Calculated properties

Q: What does DFT-PBE give for the (001) surface of InAlO3 in C2/m, #12 (11.7 Å thick)?
A: The surface energy is 1.37 J/m².